Computed values

Calculations on Ir(C2H4)Cp adsorbed on Ir(211) with rev-vdW-DF2 (remark: this method missed its lab check) yield a reaction energy of formation from solid iridium, gaseous CH<sub>4</sub> and gaseous H<sub>2</sub> of 4.96 eV. With PBEsol ΔSCF on r2SCAN+rVV10 geometries, we obtain for a surface Al atom (bonded to 6 Ru and 3 Al, and to O of the adsorbate; 0.1 Å above the adsorbate-free surface's top heavy atom) beside intact adsorbed COS on pristine RuAl(110) (coverage 1.00 per nm²) (remark: its lab check passed, but had no case like this; at best metastable, as a reacted form is lower) an Al 2p3/2 binding energy shift relative to the substrate peak of 0.76 eV. Calculations on CH<sub>3</sub>NC(CH)O* on Ru(10-11) with rev-vdW-DF2 yield a net charge of the adsorbed species by Bader analysis of -0.77 e, an adsorption-induced work function change at a coverage of one adsorbate per 0.93 nm² of 0.30 eV and a highest harmonic vibrational frequency of the adsorbate of 3009 cm-1. Calculations on Al on Si's site next to N on O's site in alpha-quartz SiO2 (P3221) (charge +1, spin 1/2, about C1 symmetry, nucleus: O with 1 N at 1.34 Å and 1 Si at 1.73 Å, 1.34 Å from the atom with the most spin) with hybrid DFT (HSE06) yield an atomic p spin population ρ<sub>p</sub> (PAW sphere) of 0.214 electrons. Calculations on Cu<sub>Hf</sub> in monoclinic HfO<sub>2</sub> (charge 0, spin 1/2, about C1 symmetry, nucleus: O with 3 Hf at 2.06 to 2.16 Å and 1 O at 2.35 Å, 2.35 Å from the atom with the most spin) with hybrid DFT (HSE06) (remark: a lower, rearranged state exists) yield an atomic p spin population ρ<sub>p</sub> (PAW sphere) of 0.159 electrons. With transition-state theory on optB88-vdW//r2SCAN+rVV10, we obtain for the reaction O-H* + Ta(NMe2)5 → O-Ta(NMe2)4* + HNMe2 (Ta(NMe2)5 = pentakis(dimethylamido)tantalum) on OH-terminated amorphous Al<sub>2</sub>O<sub>3</sub> (7.2 OH nm⁻²) (1.11 nm² cell, gas at 10 Pa) (remark: r2SCAN+rVV10 missed its lab check on sticking probabilities; crowded by its periodic images; includes a rearrangement of the surface; one patch of a glass that a learned potential made; other bonds change too; the slab has a lower form) an Arrhenius activation energy referenced to the adsorbed state at 250 °C of 0.26 eV and a lg(k/s⁻¹) for the reaction starting from the adsorbed state, 250 °C of 12.7. With DFT (r2SCAN), we obtain for an O atom (bonded to 3 In and 1 Zn; 2.53 Å from the defect) at an O vacancy holding one H (charge -1; as H on metal; the missing O was bonded to 3 In and 1 Zn; nearest metals Zn at 1.7 Å, In at 2.0 Å, In at 2.3 Å, In at 2.3 Å and Zn at 3.0 Å) in amorphous InGaZnO4 (remark: such values missed their lab check; a learned potential made the glass; it may ionize in a larger cell; metals trap two of the electrons, and in HSE06 such forms are almost never as stable as charge +1; the sign means little, as η is near 1) a ¹⁷O NMR quadrupolar coupling parameter C_Q of -1.79 MHz and an electric field gradient asymmetry parameter of 0.97. Calculations on (2,4-dimethylpentadienyl)(ethylcyclopentadienyl)ruthenium adsorbed on hydroxylated monoclinic ZrO2(-111), with 4.5 bridging OH per nm² (coverage 0.75 per nm², intact) with ωB97M-V//r2SCAN+rVV10 (remark: not checked against measurements) yield an adsorption energy, defined as E(adsorbate/surface) − E(surface) − E(free adsorbate) of -1.13 eV. Calculations on the gas-phase dissociative ionization e⁻ + Ta(NEt)H3 → TaH3 + NEt⁺ (rearranged) + 2 e⁻ with CCSD(T)//ωB97X-D3(BJ) (remark: not checked against measurements) yield a thermodynamic energy threshold E<sub>thr</sub> at 0 K of 13.69 eV. Calculations on CH<sub>3</sub>CHNCH<sub>3</sub>* → CH<sub>3</sub>CNCH<sub>3</sub>* + H* on Al/Ir-terminated IrAl(110) with rev-vdW-DF2 (remark: not checked against measurements) yield a Δ<sub>r</sub>E for separately adsorbed species of -0.56 eV. With B2GP-PLYP-D3(BJ)//ωB97X-D3(BJ), we obtain for gaseous ReI4 (name: rhenium tetraiodide) (remark: not checked against measurements) a vertical ionisation energy (VIE) of 7.21 eV, an adiabatic IE of 7.00 eV and an adiabatic electron affinity of 3.11 eV. With ωB97M-V//ωB97X-D3(BJ), we obtain for gaseous PH2(NEtMe) (name: (ethylmethylamino)phosphine) a weight of N-centered 2p orbitals in the vertical-ionization hole orbital of 66 %, a weight of H-centered 1s orbitals in the vertical-ionization hole orbital of 20 %, a weight of C-centered 2p orbitals in the vertical-ionization hole orbital of 8 % and a r.m.s. radius of the orbital that loses an electron on vertical ionisation of 1.6 angstrom.